DFT results

Calculations on 6H-SiC ((0001)-plane biaxial strain: +3%) with GLLB-SC yield a calculated Eg (direct) of 4.344 eV. As measured, unstrained SiC (3C, F-43m) has a smallest direct gap of 6.0 eV (298 K). With PBE, we obtain for Mo3Cr3Sn2 (No. 155) (remark: doubtful: it includes the strain energy of another functional's geometry) a formation enthalpy of 0.19 eV atom⁻¹. With LDA, we obtain for a sheet of CoCrCl6 (εxx = +4%, other strain components zero, x ∥ shortest lattice vector) a highest spin moment of any atom of 2.696 μB. Calculations on 1T-SnSe2 (-2.25% [1-100] uniaxial strain) with PET-OMat-S+D3(BJ) (machine-learned potential) yield a strain-induced change in total energy of 3.846 meV atom⁻¹ and a uniaxial stress σ (positive in tension) of -2.181 GPa. With PBEsol+D3(BJ), we obtain for BeHg2Mg2Te5 (No. 160) a me* of 0.09 m0. With PBEsol, we obtain for cubic antiperovskite Ca3SbN (-2% [110] uniaxial strain) (remark: without LO-TO splitting) a highest Γ-point phonon frequency of 336 1/cm. Calculations on TaSi (No. 225) with r2SCAN yield an elastic constant C44 of 43.11 GPa, a Poisson's ratio (Voigt–Reuss–Hill average) of 0.296, a longitudinal acoustic velocity (polycrystalline average) of 5.182 km s⁻¹, a S-wave velocity of the polycrystalline material of 2.789 km s⁻¹ and a ΘD (elastic) of 361.0 K. Calculations on TaMo3S6Te2 (P-6m2) with PBE+D3(BJ) yield an average DOS within approximately ±0.4 eV of the Fermi level of 0.227 states/eV per atom. Calculations on NaTl-type LiIn with PBEsol yield a lowest zone-center optical phonon frequency (negative if imaginary) of 132.5 1/cm. With PBE+D3(BJ), we obtain for VSnS4 (No. 156) a highest spin moment of any atom of 1.066 μB. Calculations on LiAsNF (No. 160) with r2SCAN+D3(BJ) yield a me* of 0.63 m0. With r2SCAN, we obtain for alpha-Ga2O3 (No. 167) a calculated band-gap energy of 3.46 eV. In the lab, it shows a band gap of 5.1 eV (α, corundum). Calculations on Pb2CGe (No. 8) with SevenNet-l3i5 (machine-learned potential) yield a Hill shear modulus of 13.86 GPa and an E_Hill of 37.72 GPa. Calculations on orthorhombic TlCl with LDA yield a S-wave velocity of the polycrystalline material of 1.123 km s⁻¹ and a ΘD (elastic) of 124.6 K. Experiment gives TlCl (CsCl type, Pm-3m) a transverse speed of sound of 1.147 km/s (300 K, Hill average from single-crystal constants, ultrasonic pulse) and a Debye temperature of 125.6 K (300 K, from elastic constants, Hill average from single-crystal constants). Calculations on YGaN2 (No. 156) ((0001)-plane biaxial strain: +2.4%) with PBE yield an avg. in-plane stress (+ = tension) of 3.152 GPa. Calculations on VPtTe4 (P2/m) (+2.4% biaxial strain in the (001) plane) with PBEsol yield an atomic volume of 25.4 Å3/atom. With PBE, we obtain for cubic PbTiO3 (No. 221) a calculated Eg (direct) of 1.535 eV. With SevenNet-l3i5 (machine-learned potential), we obtain for In2AsSb (No. 115) (at 1.5 GPa) a lowest zone-center optical phonon frequency (negative if imaginary) of 33.57 1/cm. Calculations on SnPtTe4 (No. 10) with rev-vdW-DF2 yield an average DOS within approximately ±0.2 eV of the Fermi level of 0.383 states/eV per atom. With PET-OMat-S (machine-learned potential), we obtain for AgInSn (No. 156) a lowest zone-center optical phonon frequency (negative if imaginary) of 37.60 1/cm. With LDA, we obtain for InSb2AlN4 (No. 115) a formation enthalpy of 0.09 eV atom⁻¹. With WC, we obtain for Li2AgF3 (P-3m1) a formation enthalpy of -2.37 eV atom⁻¹. Calculations on CdSnS3 (No. 160) (-1.5% [1-100] uniaxial strain) with PBE+D3(BJ) yield an atomic volume of 21.5 Å3/atom. With PBEsol, we obtain for LiNb2AgO6 (No. 155) a calculated Eg (direct) of 1.359 eV. With PBE, we obtain for AlP (No. 166) (in the unit cell of GaP) a hole effective mass (harmonic mean over directions) of 0.240 m0. With PBE, we obtain for LaF3 (No. 62) (+0.5% [100] uniaxial strain) an a of 7.033 Å, a b of 7.361 Å, a c-axis lattice parameter of 4.549 Å, a theoretical density of 5.525 g cm⁻³, a mean NN distance of 2.463 Å and a minimum first-shell distance around La of 2.459 Å. Experimentally, unstrained LaF3 (hexagonal, P-3c1) has a density of 5.94 g/cm³. Calculations on stannite Cu2ZnSnSe4 with PBEsol+U yield a calculated band-gap energy of 0.00 eV. When Cu2ZnSnSe4 (kesterite) is measured, the band gap is 1.0 eV (direct). With GFN1-xTB (tight binding), we obtain for SiGe3 (P-4m2) (+3.6% biaxial strain in the (001) plane, other dimensions held) (remark: without LO-TO splitting) a highest Γ-point phonon frequency of 268 1/cm. Calculations on delta-WN (P-6m2) (+2.4% uniaxial strain along [1-100]) with LDA yield a calculated band-gap energy of 0.00 eV. With PBE, we obtain for bct Sn (No. 139) a compression modulus of 46 GPa. In the lab, it shows a bulk modulus of 56.65 GPa (body-centered tetragonal, high-pressure phase, extrapolated to zero pressure, diamond anvil XRD). Calculations on Tl2Li2SnS4 (Ibam) with PBE yield an atomic volume of 25.4 Å3/atom. Calculations on TaNb2WC4 (No. 25) with LDA yield an average DOS within approximately ±0.2 eV of the Fermi level of 0.634 states/eV per atom.